DFT results

| compound | space group | case | method | result |
|---|---|---|---|---|
| TiCl2 | R3m | sheet, 4 layers | DFT-LDA | calculated lowest direct bandgap 1.036 eV |
| ZrRh2Cu | P4/mmm | - | r2SCAN meta-GGA | cell length a 4.015 angstrom; lattice constant c 3.661 angstrom |